Task: estimate the r²SCAN result for CsSrI3 (No. 62).
Answer: bulk modulus 11 GPa

Q: What does r²SCAN give for inverse Heusler Fe2CoGa?
A: The bulk modulus is 172 GPa.

Q: What does r²SCAN give for GdRuO3 (Cmcm)?
A: The bulk modulus is 219 GPa.

Task: estimate the r2SCAN+U result for SrLaMnRhO6 (No. 146).
Answer: bulk modulus 179 GPa

Task: estimate the r²SCAN result for LaYO3 (No. 148).
Answer: bulk modulus 125 GPa

Task: estimate the r²SCAN result for Co7Pd2S8 (No. 160).
Answer: bulk modulus 83 GPa

Q: What does r2SCAN+rVV10 give for InGaAs2 (I-42d)?
A: The bulk modulus is 67 GPa.

Q: What does r²SCAN give for Fe2BiO (No. 141)?
A: The bulk modulus is 85 GPa.